bare m-ZrO2(-111) surface, C atom (bonded to H and 3 F) of intact adsorbed CHF3, areal coverage of 0.75 per square nanometer
functional: r2SCAN ΔSCF on r2SCAN+rVV10 geometries
remark: not checked against measurements
initial-state C 1s core-level shift vs. C bonded to H and 3 F in gas-phase CHF3: 0.45 eV

OH⁻-mediated Si–Ge bond scission in the SiGe model cluster Si(GeH3)(OH)2-GeH3 in water, no additional explicit H2O molecules, 1 mol/L etchant, associative route
functional: LC-ωPBE-D3(BJ)/SMD//B3LYP-D4
remark: this method missed its lab check; the change with temperature is unreliable; with so few waters the barrier may be far off; ωB97M-V's barriers for Ge and SiGe are far above those from measured etch rates
lg(k/s⁻¹) per bond from Eyring theory at 80 °C and c(etchant) = 1 mol/L: 4.1

indium gallium oxide (amorphous, 2 In per 1 Ga), Ga atom (bonded to 4 O; 2.83 Å from the defect) at interstitial H (charge -1; as a hydroxyl; nearest metals Ga at 2.4 Å, In at 2.7 Å, In at 2.8 Å, Ga at 2.8 Å and In at 3.0 Å)
functional: HSE06 on r2SCAN geometries
remark: such values missed their lab check; a learned potential made the glass; it may ionize in a larger cell; metals trap two of the electrons, and in HSE06 such forms are almost never as stable as charge +1
⁷¹Ga quadrupole coupling C_Q (eQV_zz/h): 29.8 MHz

SiOₓ glass (x = 1.5, simulated as Si44O66), one N2 molecule, at one cell's bottleneck, in a ring of 7 Si and 7 O atoms, centred 2.27 Å from the nearest atom of the undisturbed glass, closest contact N to O 2.54 Å
functional: PBE0-D3(BJ) on r2SCAN+rVV10 geometries
remark: not checked against measurements; the glass is a bond-switching model; the top is approximate, as no saddle converged
energy barrier for permeation from the gas phase to the highest saddle point on the most favourable path through the glass: 1.03 eV

gallium at the Σ5 (310)[001] symmetric tilt grain boundary in fcc aluminum, A = 1.01 nm² per solute
functional: DFT (r2SCAN)
remark: only its sign was checked against measurements
change in ideal work of separation per segregant atom, Rice-Wang thermodynamic model, segregant remaining at its as-fractured site (negative if embrittling): -0.29 eV
areal change in separation energy caused by the solute, with no solute rearrangement to other sites on the fracture surface: -0.05 J m⁻²

wurtzite ZnO (P63mc), Li on Zn's site next to Na on Zn's site, charge -1, spin 1/2, about C1 symmetry, nucleus: O with 1 Li at 1.93 Å and 3 Zn at 1.93 to 1.95 Å, 2.92 Å from the atom with the most spin
functional: hybrid DFT (HSE06)
isotropic ¹⁷O hyperfine constant A_iso: -9.63 MHz
anisotropic part b of the ¹⁷O hyperfine interaction (A∥ = a_iso + 2b): -9.15 MHz
electric quadrupole interaction constant eQV_zz/h of O-17: 2.56 MHz
asymmetry parameter of the electric-field-gradient (EFG) tensor: 0.30
N↑ − N↓ in the atom's Voronoi cell: 0.051 electrons
s-orbital spin population in the atom's PAW sphere: 0.002 electrons

Si, pair made of a C interstitial and a substitutional Pt atom, total magnetic moment 1 μB for q = +1 and 0 μB for q = 0, metastable configuration at q = 0
functional: DD-r2SCAN
remark: the same atoms are lower as another defect; a lower electronic state was found; such barriers missed their lab check, and real ones can be far lower
Marcus electron-capture barrier, q = +1: 1.29 eV
hole capture barrier Eb (classical, CCD, initial charge state q = 0): 0.35 eV
non-radiative hole-capture barrier by Marcus theory, starting from charge state 0: 0.33 eV

Au (Fm-3m), Cl trapped at a vacancy, Cl next to 12 Au, including the vacancy's formation, Cl taken from Cl2 gas
functional: DFT (r2SCAN)
remark: not checked against measurements
dissolution energy neglecting zero-point vibrations: 0.96 eV
dissolution energy including zero-point vibrational energy: 0.97 eV

aqueous etching of the B–O linkage of the cluster B(OH)F-OSi(OH)3, modelling borosilicate glass, by two HF molecules, 1 M pre-complexed etchant, +3 explicit H2O, associative route, alternative to the lowest route found
functional: ωB97M-V/C-PCM//B3LYP-D4
remark: this method missed its lab check
ΔG‡ at 25 °C (maximum rise in G from the reactants or any prior minimum): 56.7 kJ mol⁻¹

C (Fd-3m, cubic), 90° Shockley partial dislocation with an N interstitial, Burgers vector 1/6⟨112⟩, line along ⟨110⟩, glide plane (111), core structure: glide set, with the double-period reconstruction, one defect per 10.1 Å of line
functional: HSE06 on r2SCAN geometries
remark: the same calculation in r2SCAN missed its lab check in Si; the core shifts or is rebuilt, so it depends on the defects' spacing
Eb to the dislocation (Eb > 0 attractive), EF − E_VBM = 0.01 eV: 7.57 eV
Eb to the dislocation (Eb > 0 attractive), EF − E_VBM = 4.81 eV: 6.29 eV

clean Ni(111) single-crystal surface, ordered monolayer of the carboxylic acid C5H10O2 (R-COOH → RCOO* + ½ H2, R = butyl), coverage 3.85 molecules nm⁻², 1 per surface cell
functional: rev-vdW-DF2
remark: not checked against measurements; uncertain by about 0.2 μB
spin moment of the ferromagnetic slab after coating minus that before: 0.1 μB per molecule

SiH2Cl2 adsorbed on Ni-terminated δ-Ni2Si(100) (axes b < a < c) precovered with 13.4 Si per nm², 1.05 nm² cell
functional: optB88-vdW//rev-vdW-DF2
remark: the same calculation in rev-vdW-DF2 missed its lab check on clean surfaces
E_ads (negative if bound): -0.51 eV